First-principles data

lead cadmium sulfide (Pb<sub>2</sub>CdS<sub>3</sub>) in Imm2, #44, (100) face, 8.4 Å thick by PET-MAD-S 1.6 (machine-learned potential) → surface energy γ 0.26 J/m2
ordered CdS<sub>0.875</sub>Se<sub>0.125</sub> in Pmm2, #25, Zn<sub>Cd</sub> (site 2 of 6), 1/16 substitution by HSE12 → computed largest gap near E<sub>F</sub> 2.292 eV, computed energy gap between occupied and unoccupied states 2.292 eV
intermetallic Fe<sub>2</sub>Co<sub>3</sub>Pd<sub>3</sub>(11-20) in P3m1, #156, 5.3 Å thick by r2SCAN → net spin moment 1.63 μ_B/atom
manganese iron boride (MnFeB<sub>2</sub>) in Amm2, #38, (010) face, 7.2 Å thick by HSE06 → WF 4.02 eV